DFT results

r2SCAN+rVV10 run on NH2/NH-terminated β-Si3N4(0001) (6.0 and 6.0 nm⁻², respectively), reaction N-H* + Ti(OMe)4 → N-Ti(OMe)3* + MeOH (first ligand exchange), slab area 1.50 nm² per cell finished: position of the slab's highest filled level on the vacuum scale following the reaction and release of any volatile product = -4.30 eV, vacuum-referenced LUMO level of the slab after the step and desorption of any gaseous product = -1.68 eV, change in slab dipole per cell along the outward normal from before to after the step, once any volatile product has left = -0.04 e Å